DFT results

With r2SCAN+rVV10, we obtain for a wurtzite-phase Al₀.₆₇Sc₀.₃₃N(0001) layer between two molybdenum (110) contacts held at the same potential (8 cation planes thick, ordered alloy with zigzag chains of the rarer cation, bcc Mo strained to fit the film, abrupt single-domain model, with 1/3 N removed and 1/3 O added for each outermost cation at its top interface, polarized toward the top interface) (remark: the same calculation in HSE06 missed its lab check) a conduction-band offset from the electrode Fermi level (P away from the interface) of 1.01 eV, a Schottky barrier for electrons Φ_Bn (P toward the contact) of 0.86 eV, an E_F − E_V at the interface that the polarisation points away from of 2.27 eV and a Φ_p (P pointing toward the interface) of 2.42 eV.

Calculations on an MFM capacitor at V = 0 (film: Pca21 Hf₀.₅Zr₀.₅O₂ (001), both electrodes: TaN (111) with Ta termination) (10 cation layers, ordered alloy, rock-salt TaN strained to match the film, abrupt interfaces, single domain, polarization referenced to cubic fluorite) with LDA on r2SCAN+rVV10 geometries (remark: the same calculation in HSE06 missed its lab check; an electrode reconstructed) yield a conduction-band offset from the electrode Fermi level (P away from the interface) of 0.81 eV, a Schottky barrier for electrons Φ_Bn (P toward the contact) of 1.52 eV, an E_F − E_V at the interface that the polarisation points away from of 3.18 eV and a Φ_p (P pointing toward the interface) of 2.47 eV.